Calculated properties

* the second transition state in the aqueous oxidation of the Si-H bond of SiH2(OH)-H by peracetic acid, 3 further explicit waters, etchant at 1 mol/L, multistep oxidation; at this point: 2 H transfers: B3LYP-D4/C-PCM Si–H distance to the leaving group 1.492 angstrom, imaginary-mode frequency νi (magnitude) 294 cm-1
* the second intermediate in the aqueous cleavage of the Si-H bond of SiH(GeH3)(OH)-H (a cluster model of SiGe) by F⁻, 3 further explicit waters, etchant at 1 mol/L, associative path; at this point: with the bond broken and a new group on the center: B3LYP-D4/C-PCM Si–H distance to the leaving group 4.932 angstrom, new Si–F bond length 1.637 angstrom, ∠(new ligand–central atom–leaving group) 127 deg
* intermediate in the aqueous cleavage of the Si-H bond of Si(SiH3)F2-H (a cluster model of silicon) by water (helped by H3PO4), 3 further explicit waters, etchant at 1 mol/L, associative path; at this point: adduct: B3LYP-D4/C-PCM Si–H distance to the leaving group 1.481 angstrom, new Si–O bond length 1.705 angstrom, ∠(new ligand–central atom–leaving group) 117 deg
* first intermediate in the aqueous cleavage of the Si-H bond of Si(OH)3-H by NH2O⁻, 3 further explicit waters, etchant at 1 mol/L, associative path; at this point: adduct: B3LYP-D4/C-PCM Si–H distance to the leaving group 1.492 angstrom
* the sixth transition state in the aqueous cleavage of the Si-H bond of SiH(NH2)2-H (a cluster model of hydrogen-rich nitride or polysilazane) by water, 3 further explicit waters, in pure water, associative path; at this point: H transfer: B3LYP-D4/C-PCM Si–H distance to the leaving group 3.492 angstrom, imaginary-mode frequency νi (magnitude) 1268 cm-1
* intermediate in the aqueous oxidation of the Si-H bond of SiH(SiH3)2-H (a cluster model of silicon) by HO2⁻, no further explicit waters, etchant at 1 mol/L, multistep oxidation; at this point: adduct: B3LYP-D4/C-PCM Si–H distance to the leaving group 1.583 angstrom, new Si–O bond length 1.880 angstrom, ∠(new ligand–central atom–leaving group) 173 deg
* the second intermediate in the aqueous cleavage of the Si-H bond of Si(OSiH3)3-H (a cluster model of silicon's native oxide) by OH⁻, 3 further explicit waters, etchant at 1 mol/L, associative path; at this point: with the bond broken and a new group on the center: B3LYP-D4/C-PCM Si–H distance to the leaving group 3.427 angstrom
* first transition state in the aqueous oxidation of the Si-H bond of SiH2(OH)-H by peracetic acid, 3 further explicit waters, etchant at 1 mol/L, multistep oxidation; at this point: Si-O forms and 2 H transfers: B3LYP-D4/C-PCM Si–H distance to the leaving group 1.488 angstrom, imaginary-mode frequency νi (magnitude) 556 cm-1, d(Si–O) of the forming bond 1.980 angstrom, angle of the bond being formed to the leaving-group bond 78 deg